r²SCAN ΔSCF on r²SCAN+rVV10 geometries run on clean monoclinic HfO₂(001) slab, C atom (in C2H5O; bonded to 3 H and C) of reacted EtOH (split into C2H5O (on Hf) and H (on O)), adsorption density 0.95 nm⁻² (remark: not checked against measurements; the surface is metastable, as it has a lower form; other products may be lower) finished: core-level C 1s binding-energy shift (relative to C bonded to 3 H and C in gaseous EtOH) = -0.45 eV, initial-state part of the C 1s shift (relative to C bonded to 3 H and C in gaseous EtOH) = 0.82 eV, final-state (screening) part of the C 1s shift (relative to C bonded to 3 H and C in gaseous EtOH) = -1.27 eV
PBEsol ΔSCF on r²SCAN+rVV10 geometries run on β-Si₃N₄(0001) (6.0 NH₂/nm², 6.0 NH/nm²), C atom (in C2H7AlN; bonded to 2 H, C and Al) of the adsorbed product of the step N-AlEt2* + NH3 → N-AlEt(NH2)* + C2H6 (earlier: AlEt3 monomer binds at N-H and loses Et as C2H6), adsorption density 0.67 nm⁻² (remark: not checked against measurements; the product may have lower forms) finished: C 1s core-level shift vs. C bonded to 2 H, C and Al in gas-phase Al(C2H5)3 = -1.93 eV
RPBE ΔSCF on r²SCAN+rVV10 geometries run on pristine Ru(0001), C atom (in CH3In; bonded to 3 H and In) of reacted InMe3 (split into CH3In (on Ru) and 2 × CH3 (on Ru)), adsorption density 0.99 nm⁻² (remark: not checked against measurements; other products may be lower; the hole is probably overscreened in this small cell; a charge-transfer final state, so the main line may lie higher) finished: C 1s binding energy shift with respect to C bound to 3 H and one In in gaseous trimethylindium after addition of the adsorbate-free substrate's work function = -0.66 eV
r²SCAN ΔSCF on r²SCAN+rVV10 geometries run on low-cristobalite SiO₂ (101) facet terminated by single silanols at 4.9/nm², C atom (in C6H20HfN3O3Sn; bonded to 3 H and N; C-N 1.47 Å; one of 2 alike) of the adsorbed product of the step Sn-O-H* + Hf(NMe2)4 → Sn-O-Hf(NMe2)3* + HNMe2 (earlier: SnCl4 binds at O-H and loses Cl as HCl, then H2O replaces the grafted group's Cl with OH, releasing HCl (three times)), adsorption density 0.61 nm⁻² (remark: not checked against measurements; the product may have lower forms) finished: C 1s core-level shift with respect to C bound to 3 H and N in gas-phase Hf(NMe2)4 = 0.64 eV, initial-state term of ΔE_B(C 1s), referenced to C coordinated to 3 H and N in the free Hf(NMe₂)₄ molecule = 1.22 eV, C 1s BE shift, final-state part (ref. C bonded to 3 H and N in TDMAH gas) = -0.58 eV
PBEsol ΔSCF on r²SCAN+rVV10 geometries run on bare RuAl(110) surface, C atom (bonded to O and Mo, and to 2 Ru of the surface) of intact adsorbed Mo(CO)6, adsorption density 1.00 nm⁻² (remark: not checked against measurements; at best metastable, as a reacted form is lower) finished: C 1s core-level shift (work function of the adsorbate-free surface added) with respect to C bound to O and Mo in gaseous molybdenum hexacarbonyl = -2.98 eV
PBEsol ΔSCF on r²SCAN+rVV10 geometries run on pristine Cu(111), C atom (in CH3Zn; bonded to 3 H and Zn) of reacted ZnMe2 (split into CH3Zn (on Cu) and CH3 (on Cu)), adsorption density 1.14 nm⁻² (remark: not checked against measurements; other products may be lower; the hole is probably overscreened in this small cell) finished: core-level C 1s binding-energy shift (relative to C bonded to 3 H and Zn in gaseous ZnMe2, after adding the adsorbate-free surface's work function) = -1.54 eV
PBEsol ΔSCF on r²SCAN+rVV10 geometries run on uncovered (111) face of CoSi₂ with a terminal silicon–cobalt–silicon trilayer, C atom (bonded to H and 2 C, and to Co of the surface) of intact adsorbed hexafluoroacetylacetone (enol), adsorption density 0.91 nm⁻² (remark: not checked against measurements) finished: core-level C 1s binding-energy shift (relative to C bonded to H and 2 C in gaseous Hhfac, after adding the adsorbate-free surface's work function) = -2.17 eV
PBEsol ΔSCF on r²SCAN+rVV10 geometries run on (2×1)-reconstructed Si₀.₅Ge₀.₅(100) with each dimer atom capped by a single H, C atom (in C2H5; bonded to 3 H and C) of reacted AlEt3 (split into C4H10Al (on Ge) and C2H5 (on Si)), adsorption density 0.82 nm⁻² (remark: not checked against measurements; one random arrangement of the alloy; other products may be lower) finished: C 1s BE shift from gas-phase Et3Al (reference atom: C bonded to 3 H and C) = -0.46 eV